First-principles data

With r²SCAN, we obtain for F_i at the Si core of the Lomer edge dislocation in silicon carbide [F-43m] (Burgers vector 1/2⟨110⟩, line along ⟨110⟩, glide plane (001), core structure: 5/7 ring, one defect per 12.3 Å of line) (remark: not checked against measurements; the crystal between the cell's cores is strongly sheared) a +1/0 charge-state transition energy at the dislocation core, referenced to the bulk valence band edge of 1.40 eV and a charge transition level ε(+1/-1) in the bulk, relative to the VBM of 0.71 eV. Calculations on substitutional F on the N site at a pure-edge threading dislocation (b = a) in gallium(III) nitride [P6_3mc] (Burgers vector 1/3⟨11-20⟩, line along [0001], glide plane (1-100), core structure: 5/7 ring, one defect per 10.4 Å of line) with r²SCAN (remark: not checked against measurements) yield a charge transition level ε(+2/0) in the bulk, relative to the VBM of 2.10 eV. With HSE06 on r2SCAN geometries, we obtain for Ge on As's site at the B core of the 90° Shockley partial in BAs [F-43m] (Burgers vector 1/6⟨112⟩, line along ⟨110⟩, glide plane (111), core structure: glide set, with the double-period reconstruction, one defect per 13.5 Å of line) (remark: not checked against measurements; includes the potential of a charged line, which depends on the cell) a 0/-1 charge-state transition energy at the dislocation core, referenced to the bulk valence band edge of 0.26 eV. With r²SCAN, we obtain for the indium vacancy in the phosphorus core of the 90° Shockley partial in indium(III) phosphide [F-43m] (Burgers vector 1/6⟨112⟩, line along ⟨110⟩, glide plane (111), core structure: glide set, with the double-period reconstruction, one defect per 16.7 Å of line) (remark: not checked against measurements; includes the potential of a charged line, which depends on the cell; a neighbour fills the vacancy at the core or in the bulk) a -1/-3 charge-state transition energy at the dislocation core, referenced to the bulk valence band edge of 0.94 eV.